Within rev-vdW-DF2//r2SCAN+rVV10, the reaction [C4H9S]* + GaCl3 → Cl* + [C4H9S]GaCl2 at a full inhibitor layer of butanethiol (bound by BuSH → C4H9S* + ½ H2; 5.6 per nm²) on bare (100) face of TiN (1.78 nm² cell) (remark: not checked against measurements; in the adsorbed product the ligand only bridges to the surface; other bonds change too; the reference layer relaxed to a lower form) is found to have an adsorbed-product state energy with respect to the isolated reactants of -0.10 eV. The reaction O-[C2H6ClSi]* + HfCl4 → O-HfCl3* + [C2H6ClSi]Cl at a full inhibitor layer of dichlorodimethylsilane (bound by SiMe2Cl2 + H* → SiC2H6Cl* + HCl; 3.3 per nm²) on OH-terminated amorphous HfO$_2$ (6.7 OH nm⁻²) (1.19 nm² cell, gas at 10 Pa) was studied in transition-state theory on rev-vdW-DF2//r2SCAN+rVV10 (remark: not checked against measurements; from a constrained structure, not a true saddle; one patch of a glass that a learned potential made; with estimated vibrations), where its common logarithm of the net per-site reaction rate in s⁻¹ at 150 °C, competition from other reactions ignored equals -22.2, its common logarithm of the net per-site reaction rate in s⁻¹ at 250 °C, competition from other reactions ignored equals -18.2 and its common logarithm of the net per-site reaction rate in s⁻¹ at 350 °C, competition from other reactions ignored equals -15.5. Within transition-state theory on rev-vdW-DF2//r2SCAN+rVV10, the reaction [C4H10O3Si]H* + HfCp(NMe2)3 → [C4H10O3Si]Hf(C5H5)(NMe2)2* + HNMe2 (HfCp(NMe2)3 = (cyclopentadienyl)tris(dimethylamido)hafnium) at a full inhibitor layer of butyltrihydroxysilane (bound by Si(nBu)(OH)3 → SiC4H11O3* + ½ H2; 5.1 per nm²), less one molecule per cell, on bare Ru(0001) (1.57 nm² cell, gas at 10 Pa) (remark: not checked against measurements; an unconfirmed saddle; the reference layer relaxed to a lower form; with estimated vibrations) is found to have a k$_B$ T² d ln k/dT for the reaction from the adsorbed state at 250 °C of 1.32 eV, a lg(k/s⁻¹) for the reaction starting from the adsorbed state, 250 °C of -4.4 and a log10 γ (γ = reaction probability per collision) at 250 °C of -18.7. TiBr4 adsorbed on a full inhibitor layer of (dimethylamino)trimethylsilane (bound by SiMe3(NMe2) + H* → SiC3H9* + C2H7N; 2.8 per nm²) on OH-terminated amorphous SiO$_2$ (4.1 OH nm⁻²) (1.45 nm² cell) was studied in transition-state theory on HSE06-D3(BJ)//r2SCAN+rVV10 (remark: not checked against measurements; one patch of a glass that a learned potential made; the slab has a lower form; with estimated vibrations), where its log10(k$_{des}$/s⁻¹) for molecular desorption at 250 °C equals 11.6 and its log10(k$_{des}$/s⁻¹) for molecular desorption at 400 °C equals 12.8. Within r2SCAN+rVV10, the reaction MoCl5 → MoCl4* + Cl* at a full inhibitor layer of FC6H4NH2 (bound by FC6H4NH2 → C6H5NF* + ½ H2; 2.7 per nm²), less one molecule per cell, on bare W(110) (1.48 nm² cell) (remark: the inhibitors move aside, over an unknown barrier) is found to have an interatomic distance between the reacting molybdenum and chlorine atoms at the transition state of 3.28 Å, an interatomic distance between the reacting molybdenum and tungsten atoms at the transition state of 2.90 Å and an interatomic distance between the reacting chlorine and tungsten atoms at the transition state of 2.67 Å. Within optB88-vdW//r2SCAN+rVV10, tricarbonyl(2,3-dimethylbutadiene)ruthenium adsorbed on H/Si$_{0.5}$Ge$_{0.5}$(100)-(2×1) (two H per dimer, one on each atom) (1.22 nm² cell) (remark: not checked against measurements; one random arrangement of the alloy) is found to have an adsorption energy of the intact molecule, negative when bound of -0.73 eV. Within transition-state theory on rev-vdW-DF2//r2SCAN+rVV10, the reaction Si-H* + MoCl5 → Si-Cl* + MoHCl4 on 2×1 reconstruction of Si(100) with one OH and one H coadsorbed on each dimer and OH at the same end of every dimer in a row (1.18 nm² cell, gas at 10 Pa) (remark: this method missed its lab check on sticking probabilities; a lower path may exist; a lower, reacted state exists; includes a surface proton's move; with estimated vibrations) is found to have a lg(k/s⁻¹) for the reaction starting from the adsorbed state, 250 °C of 2.3. Within r2SCAN+rVV10, the reaction [C6H6N]* + HfCl4 → Cl* + [C6H6N]HfCl3 at a full inhibitor layer of aniline (bound by aniline + OH* → C6H6N* + H2O; 3.3 per nm²) on hydroxylated (0001) surface of hexagonal La$_2$O$_3$ with 10.0 OH groups per nm² (1.20 nm² cell) (remark: not checked against measurements; other bonds change too; the slab has a lower form; the surface has many forms, and lower ones may exist) is found to have an E(separated products) − E(separated reactants) of 0.14 eV. Tricarbonyl(trimethylenemethane)ruthenium adsorbed on a full inhibitor layer of 1-hexene (bound by BuCHCH2 → C6H11* + ½ H2; 2.7 per nm²), less one molecule per cell, on bare (111) face of copper (1.48 nm² cell, gas at 10 Pa) was studied in transition-state theory on r2SCAN+rVV10 (remark: not checked against measurements; the inhibitors move aside, over an unknown barrier; with estimated vibrations), where its log10(equilibrium coverage) of the molecularly adsorbed species at 250 °C, as a fraction of sites and with reactions neglected equals -3.5. Within transition-state theory on rev-vdW-DF2//r2SCAN+rVV10, Mo(CO)6 adsorbed on a full inhibitor layer of octylphosphonic acid (bound by OctPO3H2 → OctPO3H2*; 4.5 per nm²), less one molecule per cell, on OH-terminated amorphous Al$_2$O$_3$ (7.2 OH nm⁻²) (1.11 nm² cell, gas at 10 Pa) (remark: not checked against measurements; one patch of a glass that a learned potential made; the reference layer relaxed to a lower form; the slab has a lower form; with estimated vibrations) is found to have a log10(equilibrium coverage) of the molecularly adsorbed species at 250 °C, as a fraction of sites and with reactions neglected of -8.4. MoO2Cl2 adsorbed on a full inhibitor layer of 1,2,4-triazole (bound by triazole → C2H3N3*; 2.6 per nm²) on bare (110) face of molybdenum (1.54 nm² cell) was studied in r2SCAN+rVV10, where its shortest Mo–Mo distance between the molecule and the surface equals 2.84 Å. Within rev-vdW-DF2//r2SCAN+rVV10, H2O adsorbed on a full inhibitor layer of butanoic acid (bound by nPrCOOH + NH2* → C4H7O2* + NH3; 4.3 per nm²) on amorphous Si3N4 with 4.3 NH2 and 4.3 NH per nm² (1.16 nm² cell) (remark: r2SCAN+rVV10 missed its lab check on layers' densities and losses; one patch of a glass that a learned potential made; the slab has a lower form) is found to have an adsorption energy of the intact molecule, negative when bound of -0.61 eV.